Computed values

[DFT-HSE06] In₃Al₂AsSb₄ [R3m, no. 160], -1% biaxial strain in the (0001) plane: calculated bandgap energy = 0.34 eV
[DFT-PBEsol] InAlB2N4 [Pmm2]: electron band mass = 0.35 m0
[DFT (LDA)] Bi₂Sb₂SSeTe₄ [Cm, no. 8] (remark: doubtful: it includes the strain energy of another functional's geometry): formation energy = -0.19 eV per atom
[DFT-r2SCAN] Ga₃AlN₂P₂ [Cm, no. 8]: min. Ga–1NN distance = 1.970 Å, maximum distance from Ga to its first-shell neighbors = 2.319 Å
[PET-OMAD-S (machine-learned potential)] BeCdSi₂As₄ [I4̄, no. 82], -2.25% uniaxial strain along [001] (remark: without LO-TO splitting): ω_max(Γ) = 488 cm^-1
[vdW-DF3-opt1] intermetallic MgPt₂Al [I4/mmm, no. 139]: formation energy = -0.94 eV per atom
[PET-OMat-S (machine-learned potential)] Ge3Si [P-4m2]: orientation-averaged phonon thermal conductivity at 300 K = 47.08 W/m·K, lattice thermal conductivity perpendicular to the c axis at 300 K = 49.01 W/m·K, lattice thermal conductivity parallel to c (300 K) = 43.22 W/m·K, directionally averaged lattice thermal conductivity at 300 K without isotope scattering = 53.19 W/m·K
[DFT-r2SCAN] Zn₅S₂Se₂Te [R3m, no. 160]: direction-averaged hole mass mh (harmonic mean) = 0.322 m0
[EAM (force field)] intermetallic PtAu₃ [P4/mmm, no. 123], on the lattice of NiAu3 (remark: without LO-TO splitting): ω_max(Γ) = 153 cm^-1
[DFT-r2SCAN] intermetallic WMo₃ [P4/nmm, no. 129]: phonon-limited basal-plane resistivity at 300 K = 6.037 micro-ohm cm, phonon resistivity ρph parallel to c at T = 300 K = 7.140 micro-ohm cm, λep = 0.355, electron mean free path at 300 K = 13.27 nm
[optB88-vdW] intermetallic HfZrAg [I4mm, no. 107]: DOS within ~0.2 eV of EF = 0.533 states/eV per atom, Fermi-surface average of vF = 4.352 10⁵ m/s
[DFT-r2SCAN] VW [P4/nmm]: basal-plane ρλ = 5.854 10⁻¹⁶ Ω m², ρ0 × λ (∥ c) = 6.183 10⁻¹⁶ Ω m²